Calculated properties

Task: estimate the transition-state theory on HSE06-D3(BJ)//r²SCAN+rVV10 result for the reaction O-[C3H9Si]* + HfCp(NMe2)3 → O-Hf(C5H5)(NMe2)2* + [C3H9Si]NMe2 (HfCp(NMe2)3 = (cyclopentadienyl)tris(dimethylamido)hafnium) at a full inhibitor layer of (dimethylamino)trimethylsilane (bound by SiMe3(NMe2) + H* → SiC3H9* + C2H7N; 2.8 per nm²) on amorphous SiO2 with 4.1 OH per nm² (1.45 nm² cell, gas at 10 Pa) (remark: not checked against measurements; an unconfirmed saddle; one patch of a glass that a learned potential made; the slab has a lower form; with estimated vibrations).
Answer: log10 of the rate constant from the adsorbed state in s⁻¹ at 250 °C -17.7

Task: estimate the transition-state theory on ωB97M-V//r²SCAN+rVV10 result for the reaction [C5H7O2]* + Hf(MeCp)2Me(OMe) → Me* + [C5H7O2]Hf(MeCp)2(OMe) (Hf(MeCp)2Me(OMe) = methoxo(methyl)bis(methylcyclopentadienyl)hafnium) at a full inhibitor layer of acetylacetone (enol) (bound by Hacac + NH2* → C5H7O2* + NH3; 3.4 per nm²), less one molecule per cell, on a-Si3N4 with 4.3 NH2/nm² and 4.3 NH/nm² (10 Pa gas pressure, 1.16 nm² cell) (remark: not checked against measurements; a higher saddle may lie on the way; an unconfirmed saddle; its edge-sharing tetrahedra may be unusually reactive; one patch of a glass that a learned potential made; the slab has a lower form; with estimated vibrations).
Answer: log10 of the rate constant from the adsorbed state in s⁻¹ at 250 °C -24.0

Q: What does transition-state theory on rev-vdW-DF2//r²SCAN+rVV10 give for the reaction OH* + BuSH → SBu* + H2O (BuSH = butanethiol) on amorphous HfO2 surface with an OH density of 6.7 nm⁻² (10 Pa gas pressure, 1.19 nm² cell) (remark: this method missed its lab check on sticking probabilities; a lower path may exist; one patch of a glass that a learned potential made; with estimated vibrations)?
A: The log10 of the rate constant from the adsorbed state in s⁻¹ at 250 °C is 8.9.